Simulation summary

At the r2SCAN+U level, Sr2FeTaO6 in P21/c (at 300 K) shows a phonon frequency below which 50% of the heat is carried for a grain size of 100 nm of 116 cm⁻¹ and a phonon frequency below which 90% of the heat is carried for a grain size of 100 nm of 348 cm⁻¹.
At the DFT (r2SCAN) level, rhombohedral SmOF (at a temperature of 600 K) shows a phonon frequency below which 50% of the heat is carried for a grain size of 100 nm of 88 cm⁻¹ and a phonon frequency below which 90% of the heat is carried for a grain size of 100 nm of 230 cm⁻¹.